First-principles data

## HfZrV2Sn2 (space group Cmcm)
r²SCAN results
average distance d_avg from Zr to the 5 nearest atoms: 2.882 angstrom